DFT results

| formula | case | functional | remark | result |
|---|---|---|---|---|
| amorphous La20Al20O60 (at.%) | Sn dopant on an Al site (Sn_Al) | DFT-HSE06 | this method missed its lab check; a learned potential made the glass | standard deviation over sites of the vertical charge transition level above the VBM, charge +1 to 0 0.36 eV; standard deviation over sites of the vertical charge transition level above the VBM, charge 0 to +1 0.30 eV; standard deviation over sites of the vertical charge transition level above the VBM, charge 0 to -1 0.29 eV; standard deviation over sites of the vertical charge transition level above the VBM, charge -1 to 0 0.19 eV |
| amorphous Ge15S50Se35 | - | r²SCAN+rVV10 | a learned potential made the glass | c_v (harmonic, 100 K) 0.266 J/(g K); c_v (harmonic, 150 K) 0.333 J/(g K); c_v (harmonic, 200 K) 0.373 J/(g K); c_v (harmonic, 250 K) 0.398 J/(g K); c_v (harmonic, 300 K) 0.414 J/(g K); c_v (harmonic, 400 K) 0.431 J/(g K) |
| amorphous (Y2O3)0.818(HfO2)0.182 | - | DFT-r2SCAN | a learned potential made the glass | DC dielectric constant 18.561 |
| amorphous In50Sn29Al21 oxide | - | r²SCAN+rVV10 | a learned potential made the glass | minimum thermal conductivity at 300 K (Cahill-Pohl model) 0.99 W/(m K); Cahill minimum lattice thermal conductivity κ_min at high temperature 1.1 W/(m K); compressional wave velocity 5.39 km/s; transverse acoustic velocity 2.73 km/s |
| amorphous Ge9Se91 | - | r²SCAN+rVV10 | a learned potential made the glass; its conductivities tend to be high | minimum thermal conductivity at 300 K (Cahill-Pohl model) 0.22 W/(m K); Cahill minimum lattice thermal conductivity κ_min at high temperature 0.23 W/(m K); compressional wave velocity 1.96 km/s; transverse acoustic velocity 1.03 km/s |
| amorphous (Al2O3)0.75(Y2O3)0.25 | - | r²SCAN+rVV10 | a learned potential made the glass | material density 3.82 g/cm3 |
| amorphous (In2O3)0.726(Ga2O3)0.16(SnO2)0.113 | - | DFT-r2SCAN | a learned potential made the glass | DC dielectric constant 15.903 |
| amorphous Zr33.33O66.67 (at.%) | C dopant on a Zr site (C_Zr), avg. over sites | DFT-HSE06 | this method failed its lab check; a learned potential made the glass | transition level ε(0/-2) measured from the VBM 4.25 eV; transition level ε(0/-2) measured down from the CBM 0.96 eV |
| amorphous (Nb2O5)0.68(Al2O3)0.32 | - | r²SCAN+rVV10 | a learned potential made the glass | material density 3.959 g/cm3; elastic modulus 75.283 GPa; average cation coordination 5.172; bond length averaged over all bonds 1.908 Å; energy of formation -2.929 eV/atom |
| amorphous (SiO2)0.765(La2O3)0.185(Ta2O5)0.049 | - | DFT-HSE06 | a learned potential made the glass | calculated band gap including tail states 5.574 eV |
| amorphous Hf85W15 oxide | - | r²SCAN with HSE06's shift | a learned potential made the glass | calculated Tauc gap 4.157 eV; refractive index at 633 nm 2.090 |
| amorphous (Al2O3)0.585(B2O3)0.302(MgO)0.113 | - | r²SCAN+rVV10 | a learned potential made the glass | mean Z*_Al 2.76 e; mean Z*_B 2.19 e; mean Z*_Mg 2.07 e; mean Z*_O -1.72 e |
| Cu56Ca32B12 glass | - | DFT-r2SCAN | a learned potential made the glass; this method failed its lab check | total thermal conductivity (T = 100 K) 1.93 W/(m K); total thermal conductivity (T = 150 K) 2.75 W/(m K); total thermal conductivity (T = 200 K) 3.55 W/(m K); total thermal conductivity (T = 250 K) 4.35 W/(m K); total thermal conductivity (T = 400 K) 6.75 W/(m K); total thermal conductivity (T = 500 K) 8.34 W/(m K) |
| Ti56Ta18Zr12Si14 glass | - | DFT-r2SCAN | a learned potential made the glass; some cells are partly ordered; this method failed its lab check | total thermal conductivity (T = 100 K) 1.80 W/(m K); total thermal conductivity (T = 150 K) 2.57 W/(m K); total thermal conductivity (T = 200 K) 3.29 W/(m K); total thermal conductivity (T = 250 K) 4.00 W/(m K); total thermal conductivity (T = 400 K) 6.13 W/(m K); total thermal conductivity (T = 500 K) 7.57 W/(m K) |
| amorphous Al74Si18Y8 oxide | - | r²SCAN+rVV10 | a learned potential made the glass | mean Z*_Al 2.77 e; mean Z*_O -1.83 e; mean Z*_Si 3.17 e; mean Z*_Y 3.59 e |
| amorphous Hf88Si12 oxynitride with 50% N | - | r²SCAN+rVV10 | a learned potential made the glass | electronic contribution to the dielectric constant 5.80; relative permittivity ε_r (static) 24.4 |
| amorphous (Ta2O5)0.667(HfO2)0.333 | - | r²SCAN+rVV10 | a learned potential made the glass | c_v (harmonic, 500 K) 0.341 J/(g K); c_v (harmonic, 600 K) 0.353 J/(g K) |
| amorphous (ZnO)0.533(In2O3)0.212(SiO2)0.255 | - | DFT-r2SCAN | a learned potential made the glass | DC dielectric constant 11.770 |
| amorphous (Ta2O5)0.562(HfO2)0.344(ZrO2)0.094 | - | r²SCAN with HSE06's shift | a learned potential made the glass | calculated Tauc gap 4.784 eV; refractive index at 633 nm 2.084 |
| amorphous (SiO2)0.635(TiO2)0.26(Al2O3)0.042(ZrO2)0.062 | - | r²SCAN with HSE06's shift | a learned potential made the glass | calculated Tauc gap 4.512 eV; refractive index at 633 nm 1.730 |
| amorphous (ZrO2)0.895(Ta2O5)0.105 | - | r²SCAN+rVV10 | a learned potential made the glass | electronic contribution to the dielectric constant 4.79; relative permittivity ε_r (static) 24.2 |
| an amorphous solid of 32.9% BaO, 13.3% Bi2O3, 53.8% SiO2 by moles | - | r²SCAN+rVV10 | a learned potential made the glass; this method failed its lab check; its conductivities tend to be low | harmonic (Allen-Feldman) thermal conductivity at 100 K 0.279 W/(m K); harmonic (Allen-Feldman) thermal conductivity at 150 K 0.345 W/(m K); harmonic (Allen-Feldman) thermal conductivity at 200 K 0.389 W/(m K); harmonic (Allen-Feldman) thermal conductivity at 250 K 0.420 W/(m K); harmonic (Allen-Feldman) thermal conductivity at 400 K 0.476 W/(m K); harmonic (Allen-Feldman) thermal conductivity at 500 K 0.497 W/(m K) |
| amorphous Ge18Sb26Se56 | - | r²SCAN+rVV10 | a learned potential made the glass | mean Z*_Ge 2.31 e; mean Z*_Sb 2.43 e; mean Z*_Se -1.88 e |
| amorphous Si77N23 (at.%, ρ = 2.402 g/cm³) | - | r²SCAN+rVV10 | a learned potential made the glass | pressure (p) -2.1 GPa |